With rVV10, we obtain for WSeCl4 in P-1 (on the lattice of WSCl4) a calculated band gap of 1.21 eV.
Calculations on CsZn4Bi3 intermetallic in P4/mmm, no. 123 with r2SCAN+SOC yield an atomic volume of 30.0 Å³ per atom.
With r2SCAN, we obtain for ScHfIrCu in F-43m a dimensionless electron–phonon coupling λ_el-ph of 0.579 and a conduction-electron mean free path at 300 K of 3.304 nm.
Calculations on Cu3NbSeTe3 in R3m, no. 160 with r2SCAN yield a direction-averaged hole mass m_h (harmonic mean) of 0.413 m₀.
With LDA, we obtain for NbCo4Ag intermetallic in F-43m, no. 216 a density of electronic states g(E) within roughly 0.2 eV on either side of the Fermi level of 1.401 states/eV per atom, a spin polarization near the Fermi level of -55.04 % and a maximum site-projected spin moment of 0.794 μ_B.
With PBEsol, we obtain for magnesium zinc oxide (Mg2Zn5O7) in R3m, no. 160 a direction-averaged hole mass m_h (harmonic mean) of 0.703 m₀, a Voigt–Reuss–Hill shear modulus of 41.33 GPa, an E_Hill of 112.7 GPa, a C11 of 213.6 GPa and a C12 of 109.1 GPa.
Calculations on ScGeTe3 in P-31m with rev-vdW-DF2 yield a calculated direct band gap of 0.701 eV.
With MACE-MPA-0 (machine-learned potential), we obtain for ordered Mg0.5Zn0.5Zr in P4mm, no. 99 an enthalpy of formation of -0.12 eV/atom.